non-crystalline SiO2 with free OH at an areal density of 1.4 nm⁻², etch step (*O)3SiF + HF(g) → (*O)2SiF2 + *OH (HF breaking the Si-O back bond, with a neighbouring group of the surface as the proton's relay), at the Si that starts bonded to F at 1.58, O at 1.63, O at 1.63 and O at 1.65 Å, whose 1.63 Å bond breaks, 1.45 nm² cell by transition-state theory on RPBE//r²SCAN+rVV10 (remark: r2SCAN+rVV10 missed its lab check on barriers; one patch of a glass that a learned potential made; one site of one small amorphous model; other bonds change too; the surface is metastable, as it has a lower form) -> log10 of the rate of crossing the barrier in s⁻¹ (from the gas at 1 Torr, per free site, 25 °C) -24.6, log10 of the rate of crossing the barrier in s⁻¹ (from the gas at 1 Torr, per free site, 250 °C) -12.7, log10 of the rate of crossing the barrier in s⁻¹ (from the gas at 1 Torr, per free site, 600 °C) -6.3, log10 of the rate constant of crossing the barrier in s⁻¹ (from the adsorbed state, 25 °C) -17.0
clean silicon (001) surface with a 2×1 reconstruction, reaction PH3(g) → PH2* + H* (dissociative adsorption; PH2 goes to the Si atom and H to the C atom) at the two atoms of one dimer (bare Si and bare C), 2.36 nm² cell by transition-state theory on r²SCAN+rVV10 (remark: this method missed its lab check on barriers) -> log10 of the rate of crossing the barrier in s⁻¹ (from the gas at 1 Torr, per free site, 400 °C) 4.2, log10 of the rate of crossing the barrier in s⁻¹ (from the gas at 1 Torr, per free site, 600 °C) 3.9, log10 of the rate of crossing the barrier in s⁻¹ (from the gas at 1 Torr, per free site, 800 °C) 3.7, log10 of the rate of crossing the barrier in s⁻¹ (from the gas at 1 Torr, per free site, 1000 °C) 3.6
Cl-Si(100) surface (2×1, 1 Cl on each dimer atom), etch step (*Si)2(*SiCl)SnCl + HCl(g) → (*Si)2SnCl2 + *SiHCl (HCl breaking the Sn-Si dimer bond; Sn in place of the reacting Si atom), 1.18 nm² cell by transition-state theory on rev-vdW-DF2//r²SCAN+rVV10 (remark: r2SCAN+rVV10 missed its lab check on barriers) -> log10 of the rate of crossing the barrier in s⁻¹ (from the gas at 1 Torr, per free site, 25 °C) -18.9, log10 of the rate of crossing the barrier in s⁻¹ (from the gas at 1 Torr, per free site, 250 °C) -9.6, log10 of the rate of crossing the barrier in s⁻¹ (from the gas at 1 Torr, per free site, 600 °C) -4.6, log10 of the rate constant of crossing the barrier in s⁻¹ (from the adsorbed state, 25 °C) -12.5, log10 of the rate constant of crossing the barrier in s⁻¹ (from the adsorbed state, 250 °C) -2.2
otherwise H-covered Si(110), reaction Ge2H6(g) → GeH3* + GeH3* (dissociative adsorption; GeH3 goes to the Si atom and GeH3 to the Ge atom) at two bonded surface atoms (bare Si and bare Ge), 1.25 nm² cell by transition-state theory on r²SCAN+rVV10 (remark: this method missed its lab check on barriers) -> log10 of the rate of crossing the barrier in s⁻¹ (from the gas at 1 Torr, per free site, 400 °C) 1.1, log10 of the rate of crossing the barrier in s⁻¹ (from the gas at 1 Torr, per free site, 600 °C) 1.3, log10 of the rate of crossing the barrier in s⁻¹ (from the gas at 1 Torr, per free site, 800 °C) 1.4, log10 of the rate of crossing the barrier in s⁻¹ (from the gas at 1 Torr, per free site, 1000 °C) 1.5, log10 of the rate constant of crossing the barrier in s⁻¹ (from the adsorbed state, 400 °C) 8.8, log10 of the rate constant of crossing the barrier in s⁻¹ (from the adsorbed state, 600 °C) 9.7
β-Si3N4(0001) with 6.0 NH2 and 6.0 NH per nm², etch step (*N)2(*NH)SiF + CH2F2(g) → (*N)2SiF2 + *NH(CH2F) (CH2F2 breaking the Si-N back bond (to *NH)), 1.50 nm² cell by transition-state theory on ωB97M-V//r²SCAN+rVV10 (remark: r2SCAN+rVV10 missed its lab check on barriers) -> log10 of the rate of crossing the barrier in s⁻¹ (from the gas at 1 Torr, per free site, 25 °C) -64.5, log10 of the rate of crossing the barrier in s⁻¹ (from the gas at 1 Torr, per free site, 250 °C) -36.7, log10 of the rate of crossing the barrier in s⁻¹ (from the gas at 1 Torr, per free site, 600 °C) -21.6, log10 of the rate constant of crossing the barrier in s⁻¹ (from the adsorbed state, 25 °C) -58.4, log10 of the rate constant of crossing the barrier in s⁻¹ (from the adsorbed state, 250 °C) -29.0, log10 of the rate constant of crossing the barrier in s⁻¹ (from the adsorbed state, 600 °C) -13.3